[r²SCAN+rVV10 shifted to the HSE06 gap] C2H3CuN4 in P2_1/c: refractive index at 589 nm for light polarized almost perpendicular to the bc plane = 1.74, refractive index (589 nm, 6° from c) = 2.02, b-axis refractive index at 589 nm = 2.03
[r²SCAN] CuRh2Y2 in Immm: V/N = 19.3 Å³/atom
[r²SCAN] La (lanthanum) in P6/mmm: worst-axis ρ0λ = 15.0 ×10⁻¹⁶ Ω m²
[r²SCAN] Ba2PPt6Sn in C2/m: V/N = 22.2 Å³/atom